Task: estimate the r²SCAN result for an O atom (bonded to 1 In, 1 Ga and 2 Zn; 2.82 Å from the defect) (the lower in coupling of 2 such) at an O vacancy with one H 3.7 Å away (charge -1; as H on metal; the missing O was bonded to 1 In, 1 Ga and 2 Zn; the metals nearest to the vacant site are Ga at 1.2 Å, Ga at 1.7 Å, Ga at 2.8 Å, Zn at 3.0 Å and In at 3.3 Å) in a-InGaZnO4 obtained at a quenching rate of 3 K ps⁻¹ (remark: such values missed their lab check; a learned potential made the glass; it may ionize in a larger cell; metals trap two of the electrons, and in HSE06 such forms are almost never as stable as charge +1; the sign means little, as η is near 1).
Answer: quadrupole coupling C_Q of ¹⁷O -1.35 MHz and field-gradient asymmetry η 1

Q: What does optB88-vdW//rev-vdW-DF2 give for decomposition of adsorbed Mo(CO)6 to adsorbed Mo(CO)5 and adsorbed CO on Mo(321) with 10.8 preadsorbed H atoms per nm² (lateral cell area: 1.67 nm²) (remark: the same calculation in rev-vdW-DF2 missed its lab check on clean surfaces' barriers; the saddle has no imaginary mode on a rigid slab)?
A: The energy of the transition state relative to the gas-phase reactant is -3.04 eV.

Q: What does PBE0-D3(BJ)/SMD//B3LYP-D4 give for Si–Si bond cleavage in the silicon cluster model Si(SiH3)3-SiH3 by HF and H3O⁺ in aqueous solution (3 further explicit waters, etchant at 1 mol/L, its parts already together, an alternative to the lowest path found, dissociative path) (remark: this method missed its lab check)?
A: The Gibbs energy barrier at 25 °C (largest rise from the reactants or any minimum reached first) is 193.3 kJ/mol.

Q: What does LAK on r2SCAN geometries give for an O atom (bonded to 3 In; to 4 In without the defect; 1.44 Å from the defect) at interstitial H (charge -1; as a hydroxyl; nearest metals In at 2.5 Å, In at 2.7 Å, In at 2.8 Å, In at 2.9 Å and In at 2.9 Å) in amorphous In2O3 (remark: such values missed their lab check; a learned potential made the glass; it may ionize in a larger cell; metals trap two of the electrons, and in HSE06 such forms are almost never as stable as charge +1; includes a lasting rearrangement of the glass)?
A: The quadrupole coupling C_Q of ¹⁷O is 2.99 MHz.